We ran r2SCAN on CdHgSTe (R3m) and found that its theoretical band gap Eg is 0.00 eV.

When a tetragonal Hf2Au(001) slab (I4/mmm, #139) (11.5 Å thick layer) is calculated with PBEsol, the theoretical band gap Eg is 0.00 eV.

When hexagonal TaWN2 (P-6m2, #187) is calculated with MS2, the theoretical band gap Eg is 0.00 eV.

When a rhombohedral MnFePtNi(11-20) slab (R3m, #160) (8.0 Å thick layer) is calculated with r2SCAN (remark: not the ground state), the theoretical band gap Eg is 0.00 eV.

We ran PBE on orthorhombic AgTlSe (Pnma, #62) and found that its theoretical band gap Eg is 0.60 eV.

When a tetragonal Tl2CdSnTe4(100) slab (I-42m, #121) (13.0 Å thick layer) is calculated with PBE0@PBE, the theoretical band gap Eg is 1.97 eV.

We ran PBE+D3(BJ) on a two-dimensional crystal of rhombohedral ordered InTe0.5Se0.5 (R3m, #160) (2-layer-thick film) and found that its theoretical band gap Eg is 0.79 eV.

When monoclinic BiTaO2Se2 (Pm, #6) is calculated with PBE0@PBE, the theoretical band gap Eg is 2.52 eV.

When a L12 Pt3Ni(111) slab (9.0 Å thick layer) is calculated with PBE (remark: not the ground state), the theoretical band gap Eg is 0.00 eV.

When tetragonal Mn2CoPtNi12 (I4/mmm, #139) is calculated with PBEsol, the theoretical band gap Eg is 0.00 eV.

When CsRbCl2 (P4/mmm) is calculated with HSE06, the theoretical band gap Eg is 6.00 eV.

We ran LDA on a cubic manganese diselenide(001) slab (Pa-3, #205) (8.7 Å thick layer) (remark: not the ground state) and found that its theoretical band gap Eg is 0.00 eV.